We ran HSE06 + Boltzmann transport with a constant mean free path on CaCuSn (Imm2, No. 44) (relaxed using the r2SCAN functional, a the shortest axis and b the longest) (remark: the same calculation in r2SCAN missed its lab check; so anisotropic that a polycrystal's value can lie far from the mean) and found that its apparent carrier density from the size of the mean Hall coefficient at 295 K is 1.58 ×10²² cm⁻³ and its Hall mobility at 295 K per nm of mean free path is 1.45 cm²/(V s). We ran HSE06 + Boltzmann transport with a constant mean free path on TaS3 (C2/m, No. 12) (structure optimized with r2SCAN, axes chosen so that a > c > b) (remark: the same calculation in r2SCAN missed its lab check; without dispersion, so weakly bound layers or chains may lie too far apart; the mean Hall coefficient's sign depends on the scattering that is assumed; may not be converged; so anisotropic that a polycrystal's value can lie far from the mean; numerically unsure, as it hardly conducts in one direction) and found that its apparent carrier density from the size of the mean Hall coefficient at 295 K is 0.662 ×10²² cm⁻³. We ran r2SCAN + Boltzmann transport with a constant mean free path on YMg2Cu9 (P63/mmc, No. 194) (structure optimized with r2SCAN) (remark: this method missed its lab check; the bands' parts of the mean Hall coefficient nearly cancel, so unequal scattering could change even its sign; so anisotropic that a polycrystal's value can lie far from the mean) and found that its apparent carrier density from the size of the mean Hall coefficient at 295 K is 8.13 ×10²² cm⁻³ and its Hall mobility at 295 K per nm of mean free path is 0.585 cm²/(V s).